DFT results

Within HSE06-D3//r2SCAN+rVV10, acetic acid adsorbed on bare anatase TiO2(101) (coverage 0.86 × 10¹⁴ cm⁻², molecular state) is found to have an E_ad (negative values indicate attraction to the surface) of -1.33 eV.
Within RPBE-D3//r2SCAN+rVV10, MoO2Cl2 adsorbed on amorphous HfO2 with 6.7 F per nm² (coverage 0.84 per nm², intact) (remark: not checked against measurements; one small patch, and a learned potential made the glass; the surface is metastable, as it has a lower form; at best metastable, as a reacted form is lower in r2SCAN+rVV10) is found to have an E_ad (negative values indicate attraction to the surface) of -0.90 eV.
TiCl₄ on a suspended single layer of MoSe₂ (coverage 0.66 × 10¹⁴ cm⁻², molecular state) was studied in HSE06-D3//r2SCAN+rVV10 (remark: not checked against measurements), where its E_ad (negative values indicate attraction to the surface) equals -0.74 eV.
adsorbed NO on the iridium (111) surface already bearing 1.9 methylcyclopentadienyl groups per square nanometer (in-plane cell area 1.61 nm²) was studied in RPBE//rev-vdW-DF2 (remark: the same calculation in rev-vdW-DF2 missed its lab check on clean surfaces), where its adsorption energy, with more negative values meaning stronger binding equals -1.52 eV.
HfCl₄ on AlN(0001) terminated by a 3:1 mix of NH₂ and NH₃ on the top Al atoms (coverage 1.00 × 10¹⁴ cm⁻², molecular state) was studied in r2SCAN+rVV10 (remark: not checked against measurements; the slab has an unscreened polarization field), where its E_ad (negative values indicate attraction to the surface) equals -1.65 eV.
Within rev-vdW-DF2, NO on Si-terminated hexagonal MoSi₂(101̄1) (remark: this method missed its lab check; some starts fell apart, so it may be short-lived) is found to have an adsorption energy, with more negative values meaning stronger binding of -2.49 eV and a formation energy E_f with respect to gaseous NH₃, H₂O and H₂ of 1.72 eV.
SiH₃N(CH₃)₂ on Si-terminated CoSi₂(111) was studied in optB88-vdW//rev-vdW-DF2 (remark: the same calculation in rev-vdW-DF2 missed its lab check), where its adsorption energy, with more negative values meaning stronger binding equals -1.03 eV and its E_f (vs. CH₄(g), NH₃(g), SiH₄(g), H₂(g)) equals 0.54 eV.
Within optB88-vdW//rev-vdW-DF2, Cu(P(CH3)3)(acac) adsorbed on Cu(111) (acac: acetylacetonate) (remark: the same calculation in rev-vdW-DF2 missed its lab check) is found to have an adsorption energy, with more negative values meaning stronger binding of -2.01 eV and a reaction energy of formation from solid copper and the gases CH₄, H₂O, PH₃ and H₂ of 4.81 eV.
NH₃ adsorbed on an α-cristobalite SiO₂(101) slab carrying 4.9 NH₂ per nm² (coverage 0.61 × 10¹⁴ cm⁻², molecular state) was studied in CCSD(T)-corrected RPA+rSE//r2SCAN+rVV10 (remark: not checked against measurements; the surface is metastable, as it has a lower form), where its E_ad (negative values indicate attraction to the surface) equals -0.36 eV.
F* on clean Ni(100) (θ = 1.04 nm⁻²) was studied in RPBE (remark: the same calculation in r2SCAN+rVV10 missed its lab check), where its E_ad (negative values indicate attraction to the surface) equals -3.73 eV and its adsorption energy E_ads, with ½ E(F₂) as the adsorbate reference equals -2.75 eV.
CHCCHCCCHCHO on Ru(101̄1) was studied in r2SCAN+rVV10//rev-vdW-DF2 (remark: the same calculation in rev-vdW-DF2 missed its lab check), where its adsorption energy, with more negative values meaning stronger binding equals -8.50 eV and its formation energy E_f with respect to gaseous CH₄, H₂O and H₂ equals 6.77 eV.
NH₃ on H-terminated Si(111), all top-layer Si dangling bonds capped by H (coverage 0.87 × 10¹⁴ cm⁻², molecular state) was studied in RPA@PBEsol//r2SCAN+rVV10 (remark: not checked against measurements), where its E_ad (negative values indicate attraction to the surface) equals -0.06 eV.